Computed values

crystal & system & functional & remark & transition level above valence band of amorphous InGaZnO4 (0/-1) [eV] \\
\hline
near-interface In_Si in an a-SiO$_{2}$/a-InGaZnO$_{4}$ stack & 5.8 Å into the amorphous SiO2 from interface 2, at a site bonded to 4 O & HISS & one site in one model; a metastable level in HSE06; the same calculation in HSE06 missed its lab check & 1.29 \\